First-principles data

We ran HSE06 on monoclinic ordered In0.5Ga0.5Bi (C2/m, No. 12) (remark: doubtful: it includes the strain energy of another functional's geometry) and found that its heat of formation is 0.06 eV atom⁻¹. When tetragonal AgRb5O2S (P4/mmm, No. 123) is calculated with HSE06, the heat of formation is -0.95 eV atom⁻¹. We ran rVV10 on triclinic C6H8B2O4 (P-1, No. 2) and found that its heat of formation is -0.78 eV atom⁻¹. When Y6Al2CN (P4/mmm) is calculated with SevenNet-0 (machine-learned potential), the heat of formation is -0.69 eV atom⁻¹. When monoclinic Pt4BSi (C2/m, No. 12) is calculated with r2SCAN+rVV10 (remark: doubtful: it includes the strain energy of another functional's geometry), the heat of formation is -0.49 eV atom⁻¹. We ran GGA-PBEsol on monoclinic zinc metavanadate (ZnV2O6) (C2, No. 5) and found that its heat of formation is -2.19 eV atom⁻¹. We ran r2SCAN+D3(BJ) on orthorhombic SnCl3Br (Pmn2_1, No. 31) and found that its heat of formation is -1.11 eV atom⁻¹. We ran MACE-MPA-0 (machine-learned potential) on rhombohedral MgHg4Se2Te3 (R3m, No. 160) and found that its heat of formation is -0.37 eV atom⁻¹. We ran PBEsol+D3(BJ) on In3Ga2N5 (C2/m) (remark: doubtful: it includes the strain energy of another functional's geometry) and found that its heat of formation is -0.22 eV atom⁻¹. We ran MACE-MPA-0 (machine-learned potential) on Li2ReS3 (R-3c) and found that its heat of formation is -0.70 eV atom⁻¹. When triclinic Ni5Au2Rh4 (P-1, No. 2) is calculated with r²SCAN (remark: doubtful: it includes the strain energy of another functional's geometry), the heat of formation is 0.10 eV atom⁻¹. We ran MS0 on monoclinic SbPTe3 (C2/m, No. 12) (remark: doubtful: it includes the strain energy of another functional's geometry) and found that its heat of formation is 0.09 eV atom⁻¹. When trigonal In2AgAuNi (P3m1, No. 156) is calculated with PET-OMat-S (machine-learned potential), the heat of formation is -0.07 eV atom⁻¹. When rhombohedral VAu3S3Te (R3m, No. 160) is calculated with LDA, the heat of formation is -0.30 eV atom⁻¹. We ran r2SCAN+D3(BJ)+SOC on orthorhombic CuPd3Mg4 (Cmmm, No. 65) (remark: doubtful: it includes the strain energy of another functional's geometry) and found that its heat of formation is -0.56 eV atom⁻¹. We ran r²SCAN on tetragonal AgZrMg2 (I4/mmm, No. 139) and found that its heat of formation is -0.04 eV atom⁻¹. When TiV3In2Ge2 (P3m1) is calculated with AM05 (remark: doubtful: it includes the strain energy of another functional's geometry), the heat of formation is 0.09 eV atom⁻¹. We ran HSE06 on orthorhombic CdAu2GeTe4 (Amm2, No. 38) (remark: doubtful: it includes the strain energy of another functional's geometry) and found that its heat of formation is -0.14 eV atom⁻¹. We ran HSE06 on orthorhombic AlHf3P (Cmcm, No. 63) and found that its heat of formation is -0.73 eV atom⁻¹. When orthorhombic Os4O5 (Cmcm, No. 63) is calculated with HSE06, the heat of formation is 0.07 eV atom⁻¹. Measurements on CuS (hexagonal, P63/mmc) find a formation enthalpy of -0.275 eV/atom. We ran rSCAN on CuS (P63/mmc) (remark: doubtful: it includes the strain energy of another functional's geometry) and found that its heat of formation is -0.13 eV atom⁻¹. When orthorhombic In7Cu4Co (Cmm2, No. 35) is calculated with MACE-MPA-0 (machine-learned potential), the heat of formation is 0.09 eV atom⁻¹. When Sc3AsSeS (Imm2) is calculated with GGA-PBEsol, the heat of formation is -1.73 eV atom⁻¹. When monoclinic Mo8Ni2Ta (C2/m, No. 12) is calculated with SevenNet-l3i5 (machine-learned potential), the heat of formation is -0.03 eV atom⁻¹.